Relaxed structures from a DFT study of these cases:
- the N-N pair (interstitial N) in Rh (Fm-3m); 108-site supercell
- interstitial N in Rh (Fm-3m); 108-site supercell

They can include metastable forms, forms that only their symmetry keeps from distorting, and reference structures, such as a clean host or a free molecule. Many lattices were held, and may come from another functional. Learned potentials proposed many of the starting structures, and made any amorphous part.

A supercell with interstitial N and interstitial N (2 N and 108 Rh atoms), relaxed in r2SCAN:
110
Lattice="0 -11.4155 0 -11.4155 0 0 0 0 -11.4155" pbc="T T T"
Rh -9.495 -9.616 -11.398
Rh -1.943 -9.551 -11.377
Rh -5.699 -9.534 -11.412
Rh -7.479 -7.61 -11.412
Rh -3.819 -7.61 -11.397
Rh -5.699 -5.687 -11.412
Rh -1.943 -5.67 -11.377
Rh -9.495 -5.604 -11.398
Rh -3.813 -3.796 -11.413
Rh -0.012 -3.791 -11.403
Rh -9.509 -1.903 -11.411
Rh -1.904 -1.903 -11.41
Rh -3.813 -0.01 -11.413
Rh -0.012 -0.014 -11.403
N -9.447 -7.61 -11.35
Rh -0.097 -7.61 -11.319
Rh -0.039 -9.551 -9.472
Rh -7.576 -9.546 -9.479
Rh -3.814 -9.523 -9.499
Rh -5.699 -7.61 -9.497
Rh -1.934 -7.61 -9.481
Rh -7.576 -5.675 -9.479
Rh -3.814 -5.698 -9.499
Rh -0.039 -5.67 -9.472
Rh -9.513 -3.792 -9.498
Rh -5.702 -3.793 -9.509
Rh -1.914 -3.788 -9.502
Rh -7.606 -1.903 -9.509
Rh -3.809 -1.903 -9.511
Rh -0.006 -1.903 -9.511
Rh -9.513 -0.013 -9.498
Rh -5.702 -0.012 -9.509
Rh -1.914 -0.017 -9.502
Rh -9.509 -7.61 -9.382
Rh -9.509 -9.534 -7.602
Rh -5.701 -9.515 -7.603
Rh -1.917 -9.523 -7.601
Rh -7.595 -7.61 -7.601
Rh -3.809 -7.61 -7.606
Rh -0.018 -7.61 -7.597
Rh -9.509 -5.687 -7.602
Rh -5.701 -5.705 -7.603
Rh -1.917 -5.698 -7.601
Rh -7.606 -3.793 -7.605
Rh -3.81 -3.797 -7.606
Rh -0.002 -3.796 -7.603
Rh -9.515 -1.903 -7.613
Rh -5.706 -1.903 -7.609
Rh -1.904 -1.903 -7.606
Rh -7.606 -0.012 -7.605
Rh -3.81 -0.008 -7.606
Rh -0.002 -0.01 -7.603
Rh -7.596 -9.523 -5.717
Rh -3.812 -9.515 -5.715
Rh -0.004 -9.534 -5.716
Rh -9.494 -7.61 -5.721
Rh -5.703 -7.61 -5.712
Rh -1.918 -7.61 -5.717
Rh -7.596 -5.698 -5.717
Rh -3.812 -5.705 -5.715
Rh -0.004 -5.687 -5.716
Rh -9.511 -3.796 -5.715
Rh -5.703 -3.797 -5.712
Rh -1.907 -3.793 -5.713
Rh -11.413 -1.903 -5.705
Rh -7.609 -1.903 -5.712
Rh -3.806 -1.903 -5.709
Rh -9.511 -0.01 -5.715
Rh -5.703 -0.008 -5.712
Rh -1.907 -0.012 -5.713
Rh -0.004 -7.61 -3.936
Rh -9.474 -9.551 -3.846
Rh -5.698 -9.523 -3.82
Rh -1.937 -9.546 -3.839
Rh -7.578 -7.61 -3.837
Rh -3.814 -7.61 -3.821
Rh -9.474 -5.67 -3.846
Rh -5.698 -5.698 -3.82
Rh -1.937 -5.675 -3.839
Rh -7.599 -3.788 -3.816
Rh -3.811 -3.793 -3.809
Rh 0 -3.792 -3.82
Rh -9.507 -1.903 -3.807
Rh -5.703 -1.903 -3.807
Rh -1.907 -1.903 -3.809
Rh -7.599 -0.017 -3.816
Rh -3.811 -0.012 -3.809
Rh 0 -0.013 -3.82
Rh -9.416 -7.61 -1.999
N -0.066 -7.61 -1.968
Rh -7.57 -9.551 -1.941
Rh -0.018 -9.616 -1.92
Rh -3.814 -9.534 -1.906
Rh -5.694 -7.61 -1.921
Rh -2.034 -7.61 -1.906
Rh -7.57 -5.67 -1.941
Rh -3.814 -5.687 -1.906
Rh -0.018 -5.604 -1.92
Rh -9.501 -3.791 -1.915
Rh -5.7 -3.796 -1.905
Rh -1.917 -3.792 -1.902
Rh -7.609 -1.903 -1.908
Rh -3.802 -1.903 -1.9
Rh -0.004 -1.903 -1.907
Rh -9.501 -0.014 -1.915
Rh -5.7 -0.01 -1.905
Rh -1.917 -0.013 -1.902
Rh -7.596 -3.792 0
Rh -5.711 -1.903 -0.002
Rh -7.596 -0.013 0

A supercell with interstitial N and interstitial N (2 N and 108 Rh atoms), relaxed in r2SCAN:
110
Lattice="0 -11.4155 0 -11.4155 0 0 0 0 -11.4155" pbc="T T T"
Rh -9.477 -9.542 -11.379
Rh -5.708 -9.516 -11.412
Rh -1.939 -9.542 -11.379
Rh -7.594 -7.616 -11.402
Rh -3.821 -7.616 -11.402
Rh -9.455 -5.708 -11.358
Rh -5.708 -5.708 -11.406
Rh -1.961 -5.708 -11.358
Rh -7.594 -3.799 -11.402
Rh -3.821 -3.799 -11.402
Rh -9.477 -1.873 -11.379
Rh -5.708 -1.9 -11.412
Rh -1.939 -1.873 -11.379
Rh -7.592 0 -11.412
Rh -3.824 0 -11.412
Rh 0 0 -11.374
Rh 0 -7.622 -11.307
Rh 0 -3.794 -11.307
Rh -7.599 -9.515 -9.502
Rh -3.816 -9.515 -9.502
Rh 0 -9.518 -9.503
Rh -9.499 -7.616 -9.497
Rh -5.708 -7.614 -9.509
Rh -1.917 -7.616 -9.497
Rh -7.594 -5.708 -9.497
Rh -3.822 -5.708 -9.497
Rh 0 -5.708 -9.497
Rh -9.499 -3.799 -9.497
Rh -5.708 -3.801 -9.509
Rh -1.917 -3.799 -9.497
Rh -7.599 -1.9 -9.502
Rh -3.816 -1.9 -9.502
Rh 0 -1.897 -9.503
Rh -9.509 0 -9.494
Rh -5.708 0 -9.508
Rh -1.906 0 -9.494
Rh -9.509 -9.516 -7.61
Rh -5.708 -9.514 -7.61
Rh -1.906 -9.516 -7.61
Rh -7.607 -7.614 -7.61
Rh -3.809 -7.614 -7.61
Rh 0 -7.607 -7.61
Rh -9.503 -5.708 -7.61
Rh -5.708 -5.708 -7.61
Rh -1.912 -5.708 -7.61
Rh -7.607 -3.801 -7.61
Rh -3.809 -3.801 -7.61
Rh 0 -3.808 -7.61
Rh -9.509 -1.9 -7.61
Rh -5.708 -1.902 -7.61
Rh -1.906 -1.9 -7.61
Rh -7.605 0 -7.61
Rh -3.81 0 -7.61
Rh 0 0 -7.61
Rh -7.599 -9.515 -5.719
Rh -3.816 -9.515 -5.719
Rh 0 -9.518 -5.717
Rh -9.499 -7.616 -5.724
Rh -5.708 -7.614 -5.711
Rh -1.917 -7.616 -5.724
Rh -7.594 -5.708 -5.724
Rh -3.822 -5.708 -5.724
Rh 0 -5.708 -5.724
Rh -9.499 -3.799 -5.724
Rh -5.708 -3.801 -5.711
Rh -1.917 -3.799 -5.724
Rh -7.599 -1.9 -5.719
Rh -3.816 -1.9 -5.719
Rh 0 -1.897 -5.717
Rh -9.509 0 -5.726
Rh -5.708 0 -5.713
Rh -1.906 0 -5.726
Rh 0 -7.622 -3.914
Rh -9.455 -5.708 -3.863
Rh -1.961 -5.708 -3.863
Rh 0 -3.794 -3.914
Rh -9.477 -9.542 -3.841
Rh -5.708 -9.516 -3.809
Rh -1.939 -9.542 -3.841
Rh -7.594 -7.616 -3.819
Rh -3.821 -7.616 -3.819
Rh -5.708 -5.708 -3.815
Rh -7.594 -3.799 -3.819
Rh -3.821 -3.799 -3.819
Rh -9.477 -1.873 -3.841
Rh -5.708 -1.9 -3.809
Rh -1.939 -1.873 -3.841
Rh -7.592 0 -3.809
Rh -3.824 0 -3.809
Rh 0 0 -3.846
Rh 0 -9.656 -1.903
Rh -7.601 -9.518 -1.903
Rh -3.815 -9.518 -1.903
N 0 -7.711 -1.903
Rh -9.404 -7.622 -1.903
Rh -5.708 -7.607 -1.903
Rh -2.011 -7.622 -1.903
Rh -7.594 -5.708 -1.903
Rh -3.821 -5.708 -1.903
Rh 0 -5.708 -1.903
Rh -9.404 -3.794 -1.903
Rh -5.708 -3.808 -1.903
Rh -2.011 -3.794 -1.903
N 0 -3.704 -1.903
Rh -7.601 -1.897 -1.903
Rh -3.815 -1.897 -1.903
Rh 0 -1.76 -1.903
Rh -9.472 0 -1.903
Rh -5.708 0 -1.903
Rh -1.944 0 -1.903

A supercell with interstitial N and interstitial N (2 N and 108 Rh atoms), relaxed in r2SCAN:
110
Lattice="0 -11.4155 0 -11.4155 0 0 0 0 -11.4155" pbc="T T T"
Rh -9.478 -9.533 -11.374
Rh -5.699 -9.517 -11.401
Rh -1.941 -9.544 -11.377
Rh -7.597 -7.601 -11.394
Rh -3.812 -7.608 -11.402
Rh -9.481 -5.678 -11.386
Rh -5.702 -5.703 -11.407
Rh -1.936 -5.679 -11.382
Rh -7.599 -3.805 -11.405
Rh -3.812 -3.802 -11.411
Rh -0.001 -3.806 -11.396
Rh -9.507 -1.915 -11.399
Rh -5.7 -1.905 -11.409
Rh -1.916 -1.907 -11.402
Rh -7.589 -0.009 -11.402
Rh -3.814 -0.009 -11.414
Rh -0.011 -0.013 -11.39
Rh -11.414 -7.606 -11.312
Rh -7.596 -9.509 -9.504
Rh -3.813 -9.517 -9.505
Rh -0.005 -9.519 -9.506
Rh -9.501 -7.612 -9.504
Rh -5.703 -7.607 -9.513
Rh -1.917 -7.608 -9.506
Rh -11.412 -5.698 -9.506
Rh -7.604 -5.705 -9.506
Rh -3.812 -5.706 -9.506
Rh -9.511 -3.796 -9.504
Rh -5.704 -3.805 -9.51
Rh -1.907 -3.802 -9.506
Rh -7.602 -1.907 -9.507
Rh -3.809 -1.902 -9.509
Rh -0.006 -1.909 -9.513
Rh -9.51 -0.008 -9.504
Rh -5.708 -0.003 -9.508
Rh -1.904 -0.009 -9.505
Rh -0.012 -11.414 -7.619
Rh -9.508 -9.507 -7.617
Rh -5.7 -9.509 -7.618
Rh -1.917 -9.517 -7.62
Rh -7.609 -7.601 -7.619
Rh -3.805 -7.607 -7.615
Rh -0.003 -7.602 -7.619
Rh -9.507 -5.701 -7.611
Rh -5.704 -5.708 -7.614
Rh -1.911 -5.703 -7.616
Rh -7.606 -3.809 -7.618
Rh -3.809 -3.805 -7.614
Rh -0.002 -3.814 -7.619
Rh -9.516 -1.913 -7.618
Rh -5.701 -1.904 -7.617
Rh -1.909 -1.905 -7.618
Rh -7.596 -0.002 -7.617
Rh -3.81 -0.003 -7.61
Rh -9.514 -0.004 -5.812
Rh -7.572 -9.481 -5.746
Rh -3.814 -9.509 -5.722
Rh -0.034 -9.493 -5.749
Rh -9.502 -7.598 -5.733
Rh -5.699 -7.601 -5.709
Rh -1.924 -7.601 -5.721
Rh -7.597 -5.704 -5.721
Rh -3.813 -5.705 -5.714
Rh -0.006 -5.695 -5.724
Rh -9.512 -3.805 -5.728
Rh -5.7 -3.809 -5.713
Rh -1.914 -3.805 -5.719
Rh -7.577 -1.931 -5.741
Rh -3.811 -1.907 -5.716
Rh -0.032 -1.932 -5.738
Rh -5.701 -0.002 -5.722
Rh -1.916 -0.009 -5.73
Rh -0.011 -7.6 -3.915
Rh -5.701 -9.507 -3.81
Rh -1.944 -9.533 -3.84
Rh -9.479 -9.428 -3.839
Rh -7.585 -7.598 -3.816
Rh -3.814 -7.612 -3.817
Rh -9.48 -5.678 -3.838
Rh -5.707 -5.701 -3.811
Rh -1.932 -5.678 -3.837
Rh -7.591 -3.805 -3.806
Rh -3.814 -3.796 -3.808
Rh -0.013 -3.805 -3.818
Rh -9.51 -2.005 -3.808
Rh -5.701 -1.913 -3.802
Rh -1.919 -1.915 -3.811
N -9.519 -0.005 -3.799
Rh -7.506 -0.004 -3.804
Rh -3.814 -0.008 -3.808
Rh -0.11 -0.01 -3.816
Rh -5.699 -11.414 -1.891
Rh -0.034 -9.598 -1.869
Rh -7.569 -9.493 -1.868
Rh -3.812 -9.519 -1.897
N -11.409 -7.606 -1.909
Rh -9.403 -7.6 -1.892
Rh -5.699 -7.602 -1.9
Rh -2.007 -7.606 -1.904
Rh -7.594 -5.695 -1.897
Rh -3.812 -5.698 -1.906
Rh -0.003 -5.605 -1.899
Rh -9.5 -3.805 -1.889
Rh -5.699 -3.814 -1.9
Rh -1.922 -3.806 -1.902
Rh -7.581 -1.932 -1.871
Rh -3.806 -1.909 -1.896
Rh -0.032 -1.933 -1.87
Rh -1.928 -0.013 -1.891
Rh -9.502 -0.01 -1.793
